Calculated properties

compound; system; method; remark; min. W-W bond distance [Å]; maximum W–W bond length [Å]; length of the W-O bond to the adsorbed species [Å]
bare W(110); "surface W atom (bonded to 10 W, and to O of the adsorbate; 0.1 Å above the adsorbate-free surface's top heavy atom; one of 6 alike) beside intact adsorbed RuO4, coverage 0.88 per nm²"; r2SCAN+rVV10; "partly dissociated, with a bond stretched by over 18%; at best metastable, as a reacted form is lower"; 2.69; 3.22; 2.18